Calculated properties

compound & symmetry & system & theory & remark & result \\
\hline
quartz-type germanium oxide & - & Mg-for-Ge substitution (Mg$_{Ge}$) & DD-RSH-CAM & - & luminescence band width at 300 K for capture of an electron by the defect with charge 0 0.81 eV \\
Al$_{8}$SbAs$_{7}$ & F$\bar{4}$3m & Ti in an interstitial position (Ti$_{i}$), chemically ordered alloy & HSE06 hybrid DFT & a lower state may be missing; this method missed its lab check on levels & luminescence band width at 300 K for capture of an electron by the defect with charge +2 0.21 eV \\
Al$_{7}$ScN$_{8}$ & Cm & Pt-for-Sc substitution (Pt$_{Sc}$), chemically ordered alloy & HSE06 hybrid DFT & - & spectral width of the emission at T = 300 K (h⁺ capture, initial q = -1) 0.58 eV \\
Al$_{2}$SbAs & P$\bar{4}$m2 & Cr in an interstitial position (Cr$_{i}$), chemically ordered alloy & HSE06 hybrid DFT & a lower state may be missing; a charge may not be stable; this method missed its lab check on levels & luminescence band width at 300 K for capture of an electron by the defect with charge +2 0.21 eV \\
zinc-blende ZnS & F-43m & Co on Zn's site & HSE06 hybrid DFT & this method missed its lab check on levels & spectral width of the emission at T = 300 K (h⁺ capture, initial q = -1) 0.30 eV \\
zinc-blende cadmium(II) sulfide & F$\bar{4}$3m & Fe in an interstitial position (Fe$_{i}$) & DD-RSH-CAM & a lower state may be missing; a charge may not be stable; this method missed its lab check on levels & luminescence band width at 300 K for capture of an electron by the defect with charge +3 0.42 eV \\
ordered inverse spinel dizinc stannate & P4$_{1}$22 & Ir-for-Sn substitution (Ir$_{Sn}$) & DD-RSH-CAM & - & spectral width of the emission at T = 300 K (h⁺ capture, initial q = 0) 0.61 eV \\
AlGa$_{7}$As$_{8}$ & F$\bar{4}$3m & Cr-for-Al substitution (Cr$_{Al}$), chemically ordered alloy & HSE06 hybrid DFT & this method missed its lab check on levels & luminescence band width at 300 K for capture of an electron by the defect with charge 0 0.20 eV \\
ferroelectric LN & - & Fe in an interstitial position (Fe$_{i}$) & HSE06 hybrid DFT & a lower state may be missing; a less sure level; the guest may have taken a host atom's site; this method missed its lab check on levels & spectral width of the emission at T = 300 K (h⁺ capture, initial q = +2) 0.70 eV \\
CaF2 & Fm-3m & P on F's site & DD-RSH-CAM & - & spectral width of the emission at T = 300 K (h⁺ capture, initial q = +1) 1.03 eV \\
orthorhombic germanium monoselenide & - & Ru in an interstitial position (Ru$_{i}$) & DD-RSH-CAM & a lower state may be missing; a charge may not be stable; this method missed its lab check on levels & spectral width of the emission at T = 300 K (h⁺ capture, initial q = 0) 0.29 eV \\
zinc-blende cadmium(II) telluride & F$\bar{4}$3m & Ni-for-Cd substitution (Ni$_{Cd}$) & HSE06 hybrid DFT & this method missed its lab check on levels & spectral width of the emission at T = 300 K (h⁺ capture, initial q = -1) 0.22 eV \\
silicon carbodiimide nitride & Aea2 & W in an interstitial position (W$_{i}$) & DD-RSH-CAM & a lower state may be missing; this method missed its lab check on levels & luminescence band width at 300 K for capture of an electron by the defect with charge +1 0.73 eV \\
hafnium zirconate & P2$_{1}$ & Pd-for-Hf substitution (Pd$_{Hf}$), chemically ordered alloy & DD-RSH-CAM & - & luminescence band width at 300 K for capture of an electron by the defect with charge -1 0.84 eV \\
luzonite-type AlGa$_{3}$As$_{4}$ & - & Ag-for-Ga substitution (Ag$_{Ga}$), chemically ordered alloy & HSE06 hybrid DFT & - & luminescence band width at 300 K for capture of an electron by the defect with charge -1 0.18 eV \\
YAG (yttrium aluminum garnet) & - & Ce-for-Y substitution (Ce$_{Y}$) & DD-RSH-CAM & not checked against measurements & spectral width of the emission at T = 300 K (h⁺ capture, initial q = 0) 0.77 eV \\
AlGa$_{3}$P$_{4}$ & P$\bar{4}$3m & W in an interstitial position (W$_{i}$), chemically ordered alloy & HSE06 hybrid DFT & a lower state may be missing; this method missed its lab check on levels & spectral width of the emission at T = 300 K (h⁺ capture, initial q = 0) 0.22 eV \\
Zn$_{3}$MgSe$_{4}$ & P$\bar{4}$3m & Zr-for-Zn substitution (Zr$_{Zn}$), chemically ordered alloy & HSE06 hybrid DFT & - & spectral width of the emission at T = 300 K (h⁺ capture, initial q = +1) 0.34 eV \\
rutile MgF2 & P42/mnm & Pb on Mg's site & HSE06 hybrid DFT & - & luminescence band width at 300 K for capture of an electron by the defect with charge +1 0.88 eV \\